First-principles data

cesium silver antimonide (Cs3Ag3Sb2) (R-3m) | r²SCAN+rVV10 | density 5.54 g/cm³ | energy above competing phases -13 meV/atom | cohesive energy 2.60 eV/atom
barium indium antimonide (Ba3InSb3) (C2/m) | BEEF-vdW | density 5.03 g/cm³
LuZnCCl (P-3m1) | r²SCAN+D4 | density 7.15 g/cm³ | energy above competing phases 139 meV/atom
Y-Pt compound YPt2 (Fd-3m) | r²SCAN+rVV10 | density 14.39 g/cm³ | energy above competing phases 34 meV/atom | cohesive energy 6.69 eV/atom | states at Fermi level 0.45 per eV per atom
Rb2GeBr4 (I4/mmm) | r²SCAN+rVV10 | density 3.75 g/cm³ | energy above competing phases 27 meV/atom | cohesive energy 3.06 eV/atom
cobalt nickel beryllium silicide (CoNiBeSi) (F-43m) | r2SCAN meta-GGA | density 6.61 g/cm³ | cohesive energy 4.96 eV/atom | states at Fermi level 0.207 per eV per atom
Ba-Mg-In compound BaMg2In2 (I4/mmm) | r2SCAN meta-GGA | density 4.61 g/cm³ | energy above competing phases -22 meV/atom | cohesive energy 2.47 eV/atom | states at Fermi level 0.44 per eV per atom
rubidium lithium molybdenum oxide (RbLiMo3O10) (Pmma) | r2SCAN meta-GGA | density 4.16 g/cm³ | cohesive energy 5.35 eV/atom
RaBaN2H2 (P21/m) | r2SCAN meta-GGA | density 5.83 g/cm³ | energy above competing phases 7 meV/atom | cohesive energy 3.62 eV/atom
cesium cobalt chloride (Cs3CoCl6) (Fm-3m) | r²SCAN+rVV10 | density 3.53 g/cm³ | energy above competing phases 47 meV/atom | cohesive energy 3.30 eV/atom
CaLa2O3Te (C2/m) | r2SCAN meta-GGA | density 5.52 g/cm³ | energy above competing phases 76 meV/atom | cohesive energy 6.17 eV/atom
WOCl3 (Immm) | r2SCAN meta-GGA | density 4.26 g/cm³ | energy above competing phases -7 meV/atom | cohesive energy 4.37 eV/atom